With DFT-LDA, we obtain for the (110) face of Ni3Zn2Ga (space group P4/mmm) (7.9 Å thick layer) (remark: doubtful) a density of electronic states g(E) within roughly 0.2 eV on either side of the Fermi level of 0.639 states/eV per atom. With GGA-PBEsol, we obtain for the (110) surface of tetragonal zircon BiVO4 (space group I41/amd) (5.2 Å film) a CBM depth below vacuum of 4.5 eV. Calculations on Br substituting for Se (next to 3 Bi) in a sheet of Bi3SbSe3Te3 (1 in 6) with r²SCAN (remark: doubtful) yield a workfunction of 4.4 eV. With WC, we obtain for the (11-20) face of Ba2ScTaS6 (space group R-3) (14.1 Å thick layer) a calculated lowest direct band-gap energy E_dir of 0.879 eV. With PET-OMat-S (machine-learned potential), we obtain for the (101) face of CuO (space group P4_2/mmc) (10.0 Å thick layer) an E_surf of 0.7 J m-2. Calculations on a neutral vacant N site (Va_N) (site 1 of 2) in BN (space group P-6m2) (simulation box of 48 atoms) with r²SCAN yield a total spin moment m_s of the cell of 1 Bohr magnetons and a largest atomic spin magnetic moment of 0.050 Bohr magnetons. Calculations on the (11-20) face of PtNiAl3 (space group P3m1) (8.3 Å thick layer) with GGA-PBE yield an E_surf of 1.5 J m-2. With PBE0@PBE, we obtain for BiPTa2O4Se4 (space group Cm) a calculated E_g of 3.0 eV. Calculations on a (001) film of Sn (about 9 Å thick) with WC yield a workfunction of 4.0 eV. Calculations on the (001) face of body-centered tetragonal In (11.2 Å thick layer) with r²SCAN (remark: doubtful) yield a density of electronic states g(E) within roughly 0.2 eV on either side of the Fermi level of 0.478 states/eV per atom. Calculations on a neutral Sn self-interstitial (Sn_i) in NbSnS4 (space group P3m1) (simulation box of 24 atoms) with PBE+D3(BJ) yield a density of electronic states g(E) within roughly 0.4 eV on either side of the Fermi level of 0.337 states/eV per atom. Calculations on a 2D slab of ordered Mg0.5Cd0.5Cl2 (space group C2/m) (1L nanosheet) with DFT-LDA yield a calculated lowest direct band-gap energy E_dir of 3.991 eV. With r²SCAN, we obtain for a neutral O vacancy in CoAl2O4 (space group Fd-3m) (56-atom cell) an average nearest-neighbor outward relaxation at the defect site of -0.077 Å and a largest host-atom relaxation distance of 0.340 Å. Calculations on ordered Si1.5Ge0.5N2O (space group P1) with GGA-PBEsol yield an atomic volume of 12 A^3/atom. With SCAN, we obtain for Zr4Sc2GaTe2 (space group Amm2) (remark: doubtful: it includes the strain energy of another functional's geometry) an energy of mixing ΔE_mix (reference states: Sc6GaTe2 and Zr6GaTe2, both in space group P-62m) of -19.47 meV per atom. With MACE-MPA-0 (machine-learned potential), we obtain for MgCdZn4O6 (space group Cm) a modulus of rigidity (Hill average) of 34.18 GPa, an E_Hill of 93.36 GPa, a ν_H of 0.366, a polycrystalline P-wave velocity of 5.543 km s⁻¹, a transverse elastic wave velocity in the polycrystal of 2.551 km s⁻¹ and a Debye temperature from elastic constants of 363.7 K. With HSE06@PBE, we obtain for the (110) face of SrMgSe2 (space group P4/mmm) (5.9 Å thick layer) a calculated E_g of 2.3 eV. Calculations on ordered Ta0.5Nb0.5AsO5 (space group P4mm) with DFT-LDA (remark: doubtful: the cell and its end members may not have kept one structure) yield an energy of mixing ΔE_mix (reference states: NbAsO5 and TaAsO5, both in space group P4/nmm) of 0.207 meV per atom. With GGA-PBEsol, we obtain for tetragonal NaBH4 (space group P4_2/nmc) (remark: doubtful) an atomic volume of 9 A^3/atom. Calculations on the (010) surface of SrHfRu4Si4 (space group C2/m) (4.1 Å film) with optB88-vdW yield a workfunction of 4.4 eV. Calculations on ordered AlP0.25Sb0.75 (space group Amm2) with GGA-PBEsol yield a bulk elastic modulus of 59 GPa. With revTPSS, we obtain for a 2D slab of MoTe4Br a CBM depth below vacuum of 4.0 eV. With PET-OMat-S (machine-learned potential), we obtain for ordered Hg0.5Cd0.5S0.5Te0.5 (space group R3m) an atomic volume of 31 A^3/atom. Calculations on the (110) surface of Na2PtH6 (space group Fm-3m) (10.2 Å film) with TPSS yield an ionization energy of 6.4 eV.